First-principles data

Q: What does r2SCAN+rVV10 give for polar orthorhombic (Pca21) HfO2 with In on 6.25% of the cation sites and compensating vacancies on 1.56% of the O sites ((111) film at 0% biaxial strain, one quasi-random Hf30In2O63 cell, single domain, axis 1 the long one and 3 along the polarization as counted from fluorite)?
A: The clamped-ion contribution to the piezoelectric constant e33 is 0.58 C m⁻², the ion-relaxation contribution to e33 is -1.80 C m⁻² and the elastic constant C33 without internal-strain relaxation is 450 GPa.

Q: What does r2SCAN+rVV10 give for wurtzite GaN with Li on 2.08% of the cation sites and Hf on 4.17% of the cation sites (stress-free, one quasi-random Ga45Hf2LiN48 cell, single domain)?
A: The clamped-ion contribution to the piezoelectric constant e33 is -0.87 C m⁻², the ion-relaxation contribution to e33 is 1.79 C m⁻² and the elastic constant C33 without internal-strain relaxation is 447 GPa.

Q: What does r2SCAN+rVV10 give for polar orthorhombic (Pca21) ZrO2 with In on 6.25% of the cation sites and compensating vacancies on 1.56% of the O sites ((001) film at -2% biaxial strain, one quasi-random Zr30In2O63 cell, single domain, axis 1 the long one and 3 along the polarization as counted from fluorite) (remark: functionals disagree widely)?
A: The clamped-ion contribution to the piezoelectric constant e33 is 0.65 C m⁻² and the ion-relaxation contribution to e33 is -1.38 C m⁻².

Q: What does r2SCAN+rVV10 give for wurtzite GaN with Be on 4.17% of the cation sites and Sn on 4.17% of the cation sites (stress-free, one quasi-random Ga44Be2Sn2N48 cell, single domain)?
A: The clamped-ion contribution to the piezoelectric constant e33 is -0.85 C m⁻², the ion-relaxation contribution to e33 is 1.64 C m⁻² and the elastic constant C33 without internal-strain relaxation is 462 GPa.

Task: estimate the r2SCAN+rVV10 result for wurtzite GaN with Y on 8.33% of the cation sites ((0001) film at -3% biaxial strain, one quasi-random Ga44Y4N48 cell, single domain).
Answer: clamped-ion contribution to the piezoelectric constant e33 -0.99 C m⁻², ion-relaxation contribution to e33 1.59 C m⁻² and elastic constant C33 without internal-strain relaxation 472 GPa

Q: What does r2SCAN+rVV10 give for Mg-substituted wurtzite Al0.67Sc0.33N, 18.8% on cation sites, with 6.25% of N sites vacant to compensate (stress-free, one quasi-random Al23Sc16Mg9N45 cell, single domain)?
A: The clamped-ion contribution to the piezoelectric constant e33 is -0.25 C m⁻², the ion-relaxation contribution to e33 is 3.15 C m⁻² and the elastic constant C33 without internal-strain relaxation is 300 GPa.

Task: estimate the r2SCAN+rVV10 result for the polar Pca2₁ phase of ZrO2 with 6.25 cat.% Er and compensating vacancies on 1.56% of O sites (stress-free, one quasi-random Zr30Er2O63 cell, single domain, axis 1 the long one and 3 along the polarization as counted from fluorite).
Answer: clamped-ion contribution to the piezoelectric constant e33 0.61 C m⁻², ion-relaxation contribution to e33 -2.11 C m⁻² and elastic constant C33 without internal-strain relaxation 417 GPa

Q: What does r2SCAN+rVV10 give for polar orthorhombic (Pca21) HfO2 with Pr on 6.25% of the cation sites and compensating vacancies on 1.56% of the O sites (stress-free, one quasi-random Hf30Pr2O63 cell, single domain, axis 1 the long one and 3 along the polarization as counted from fluorite)?
A: The clamped-ion contribution to the piezoelectric constant e33 is 0.58 C m⁻², the ion-relaxation contribution to e33 is -2.08 C m⁻² and the elastic constant C33 without internal-strain relaxation is 438 GPa.